First-principles data

r2SCAN+rVV10 predicts that the reaction MoCl5 → MoCl4* + Cl* at a full inhibitor layer of acetylacetone (enol) (bound by Hacac → C5H7O2* + H*; 2.6 per nm²) on clean C54-TiSi2(001) (in-plane cell area 1.57 nm²) (remark: an unconfirmed saddle; the inhibitors move aside, over an unknown barrier; the slab has a lower form) has a qB(reacting Ti, TS) from Bader charge analysis of 1.42 e, a qB(reacting Si, TS) from Bader charge analysis of -0.06 e, a qB(reacting Mo, TS) from Bader charge analysis of 1.11 e and a qB(reacting Cl, TS) from Bader charge analysis of -0.63 e. r2SCAN+rVV10 gives the reaction C6H6 → C6H5* + H* (by C-H scission, with the H going to the surface's N) on clean TiN(100) (in-plane cell area 1.16 nm²) (remark: its electronic state is in doubt) a qB(reacting Ti, TS) from Bader charge analysis of 1.88 e, a qB(reacting N, TS) from Bader charge analysis of -1.73 e, a qB(reacting C, TS) from Bader charge analysis of -0.37 e and a qB(reacting H, TS) from Bader charge analysis of 0.34 e. r2SCAN+rVV10 predicts that the ligand transfer O* + NbF5 → O-NbF4* + F*, which hands F to a top Ti atom (originally bonded to 5 O) on bare r-TiO2(110) (r = rutile) (1.15 nm² slab cell) (remark: sensitive to the slab's thickness) has a Bader charge of the reacting Ti atom in the activated complex of 2.40 e, a Bader charge of the reacting O atom in the activated complex of -1.20 e, a Bader charge of the reacting Nb atom in the activated complex of 3.06 e and a Bader charge of the reacting F atom in the activated complex of -0.66 e.